Formula  Case  Method  Remark  Average initial-state O 1s core-level binding energy shift relative to the same atoms in the defect-free structure [eV]
amorphous InGaZnO4 generated with a cooling rate of 270 K/ps  13 O atoms (those within 4 Å of the defect) at an O vacancy (charge 0; the missing O was bonded to 1 In and 2 Zn; nearest metals Zn at 1.4 Å, In at 1.7 Å, Zn at 1.8 Å, In at 3.2 Å and Zn at 3.5 Å)  r²SCAN  not checked against measurements; a learned potential made the glass; the structure isn't a minimum in HSE06  -0.03